hydrogen interstitial near the interface of nitrided SiO2 on polar 4H-SiC surfaces (1.5 Å into the amorphous SiO2 from interface 1, the Si face, (0001), of 4H-SiC against nitrided SiO2, bonded to 1 C at charge +2, bonded to 1 C at charge -1) was studied in TASK (remark: one site in one model; includes a wider rearrangement of the stack; the same calculation in HSE06 missed its lab check), where its transition level above valence band of 4H-SiC (0/-1) equals 2.58 eV.
Within HSE06, a C DB backed by three Si atoms near the 4H-SiC(0001)/Al2O3 interface (4H-SiC(000-1) C-face/Al2O3, interface no. 2, 1.0 Å on the semiconductor side) (remark: one site in one model; this method failed its lab check) is found to have a transition level above valence band of 4H-SiC (0/-1) of 1.39 eV, a transition level below conduction band of 4H-SiC (0/-1) of 1.74 eV, a transition level above valence band of amorphous Al2O3 (0/-1) of 3.86 eV and a transition level below conduction band of amorphous Al2O3 (0/-1) of 1.58 eV.